First-principles data

[DFT-r2SCAN] Al1 N1 Sc3 (Pm-3m, No. 221): phonon-limited resistivity at 300 K along the best direction in r2SCAN = 22.66 μΩ cm, ratio of the highest to the lowest resistivity by direction in r2SCAN = 1, phonon-limited resistivity at 77 K by Ziman's formula = 1.74 μΩ cm, rise of the phonon-limited resistivity with temperature at 300 K in r2SCAN = 0.418 % per K, Drude lifetime of the electrons at 300 K in r2SCAN = 22.5 fs, plasma energy in r2SCAN = 3.10 eV
[DFT-r2SCAN] N6 Th3 Ti2 (I4/mmm, No. 139): phonon-limited resistivity at 300 K along the best direction in r2SCAN = 80.85 μΩ cm, ratio of the highest to the lowest resistivity by direction in r2SCAN = 13.02, phonon-limited resistivity at 77 K by Ziman's formula in r2SCAN = 18.50 μΩ cm, rise of the phonon-limited resistivity with temperature at 300 K in r2SCAN = 0.379 % per K, Drude lifetime of the electrons at 300 K in r2SCAN = 6.2 fs, plasma energy in r2SCAN = 2.60 eV
[DFT-r2SCAN] beta-MoGe2: phonon-limited resistivity at 300 K along the best direction in r2SCAN = 19.61 μΩ cm
[DFT-r2SCAN] Be2 Ni1 Pt1 (Fm-3m, No. 225): phonon-limited resistivity at 300 K along the best direction in r2SCAN = 5.94 μΩ cm, ratio of the highest to the lowest resistivity by direction in r2SCAN = 1, phonon-limited resistivity at 77 K by Ziman's formula in r2SCAN = 0.68 μΩ cm, rise of the phonon-limited resistivity with temperature at 300 K = 0.42 % per K, Drude lifetime of the electrons at 300 K in r2SCAN = 18.7 fs, plasma energy in r2SCAN = 6.63 eV
[DFT-r2SCAN] Ca1 Ge2 Ir2 (I4/mmm, No. 139): phonon-limited resistivity at 300 K along the best direction in r2SCAN = 10.76 μΩ cm
[DFT-r2SCAN] B4 Sb1 Ti3 (P-6m2, No. 187): phonon-limited resistivity at 300 K along the best direction in r2SCAN = 16.05 μΩ cm, ratio of the highest to the lowest resistivity by direction in r2SCAN = 2.63, phonon-limited resistivity at 77 K by Ziman's formula in r2SCAN = 2.71 μΩ cm, rise of the phonon-limited resistivity with temperature at 300 K in r2SCAN = 0.40 % per K, Drude lifetime of the electrons at 300 K = 14.4 fs, plasma energy in r2SCAN = 4.10 eV
[DFT-r2SCAN] Be1 Li1 Pt2 (P4/mmm, No. 123): phonon-limited resistivity at 300 K along the best direction in r2SCAN = 3.36 μΩ cm, ratio of the highest to the lowest resistivity by direction in r2SCAN = 1, phonon-limited resistivity at 77 K by Ziman's formula in r2SCAN = 0.49 μΩ cm, rise of the phonon-limited resistivity with temperature at 300 K in r2SCAN = 0.394 % per K, Drude lifetime of the electrons at 300 K in r2SCAN = 25.2 fs, plasma energy in r2SCAN = 7.59 eV
[DFT-r2SCAN] ThCr2Si2-type ScCo2Si2: phonon-limited resistivity at 300 K along the best direction in r2SCAN = 9.05 μΩ cm, ratio of the highest to the lowest resistivity by direction in r2SCAN = 2.09, phonon-limited resistivity at 77 K by Ziman's formula in r2SCAN = 1.39 μΩ cm, rise of the phonon-limited resistivity with temperature at 300 K = 0.40 % per K, Drude lifetime of the electrons at 300 K in r2SCAN = 20.5 fs, plasma energy in r2SCAN = 4.15 eV
[DFT-r2SCAN] L12 LuAl3: phonon-limited resistivity at 300 K along the best direction in r2SCAN = 6.98 μΩ cm, ratio of the highest to the lowest resistivity by direction in r2SCAN = 1, phonon-limited resistivity at 77 K by Ziman's formula = 0.75 μΩ cm, rise of the phonon-limited resistivity with temperature at 300 K in r2SCAN = 0.39 % per K, Drude lifetime of the electrons at 300 K in r2SCAN = 18.2 fs, plasma energy in r2SCAN = 6.21 eV
[DFT-r2SCAN] Au2 Ba1 (P6/mmm, No. 191): phonon-limited resistivity at 300 K along the best direction in r2SCAN = 15.49 μΩ cm, ratio of the highest to the lowest resistivity by direction in r2SCAN = 2.04, phonon-limited resistivity at 77 K by Ziman's formula in r2SCAN = 4.36 μΩ cm, rise of the phonon-limited resistivity with temperature at 300 K in r2SCAN = 0.338 % per K, Drude lifetime of the electrons at 300 K in r2SCAN = 15.1 fs, plasma energy in r2SCAN = 4.17 eV
[DFT-r2SCAN] Cu4 Li1 Pd1 (P4/mmm, No. 123): phonon-limited resistivity at 300 K along the best direction in r2SCAN = 3.92 μΩ cm
[DFT-r2SCAN] ThZn2Al2 (I4/mmm): phonon-limited resistivity at 300 K along the best direction in r2SCAN = 19.77 μΩ cm, ratio of the highest to the lowest resistivity by direction in r2SCAN = 1.3, phonon-limited resistivity at 77 K by Ziman's formula in r2SCAN = 3.36 μΩ cm, rise of the phonon-limited resistivity with temperature at 300 K in r2SCAN = 0.37 % per K, Drude lifetime of the electrons at 300 K = 19.7 fs, plasma energy in r2SCAN = 3.41 eV
[DFT-r2SCAN] B2 Co2 La1 (I4/mmm, No. 139): phonon-limited resistivity at 300 K along the best direction in r2SCAN = 19.00 μΩ cm, ratio of the highest to the lowest resistivity by direction in r2SCAN = 1.39, phonon-limited resistivity at 77 K by Ziman's formula in r2SCAN = 2.92 μΩ cm, rise of the phonon-limited resistivity with temperature at 300 K in r2SCAN = 0.42 % per K, Drude lifetime of the electrons at 300 K = 14.4 fs, plasma energy in r2SCAN = 3.82 eV
[DFT-r2SCAN] Ni1 Pt2 Zr1 (I4/mmm, No. 139): phonon-limited resistivity at 300 K along the best direction in r2SCAN = 14.75 μΩ cm, ratio of the highest to the lowest resistivity by direction in r2SCAN = 1.04, phonon-limited resistivity at 77 K by Ziman's formula in r2SCAN = 2.67 μΩ cm, rise of the phonon-limited resistivity with temperature at 300 K in r2SCAN = 0.35 % per K, Drude lifetime of the electrons at 300 K = 18.8 fs, plasma energy in r2SCAN = 4.15 eV
[DFT-r2SCAN] B2 RhAl (Pm-3m): phonon-limited resistivity at 300 K along the best direction in r2SCAN = 4.22 μΩ cm, ratio of the highest to the lowest resistivity by direction in r2SCAN = 1, phonon-limited resistivity at 77 K by Ziman's formula = 0.48 μΩ cm, rise of the phonon-limited resistivity with temperature at 300 K in r2SCAN = 0.39 % per K, Drude lifetime of the electrons at 300 K in r2SCAN = 46.9 fs, plasma energy in r2SCAN = 4.97 eV
[DFT-r2SCAN] As1 Be2 Sc3 Si2 (P-6m2, No. 187): phonon-limited resistivity at 300 K along the best direction in r2SCAN = 18.50 μΩ cm, ratio of the highest to the lowest resistivity by direction in r2SCAN = 3.12, phonon-limited resistivity at 77 K by Ziman's formula in r2SCAN = 1.85 μΩ cm, rise of the phonon-limited resistivity with temperature at 300 K = 0.42 % per K, Drude lifetime of the electrons at 300 K in r2SCAN = 25.6 fs, plasma energy in r2SCAN = 2.83 eV